DFT results

When the (111) surface of SrCu2Sb2 [P4/nmm] is calculated with r2SCAN+rVV10, the E_surf is 0.78 J/m².
We ran r²SCAN on a (212)-oriented surface of Al2ZnHf [P4/mmm, No. 123] and found that its E_surf is 1.81 J/m².
We ran r²SCAN on a (001)-oriented surface of Zn2MnSr2As2O2 [I4/mmm, No. 139] and found that its E_surf is 0.88 J/m².
When a (110)-oriented surface of In2ZnSiN4 [I-42m, No. 121] is calculated with r²SCAN, the E_surf is 1.84 J/m².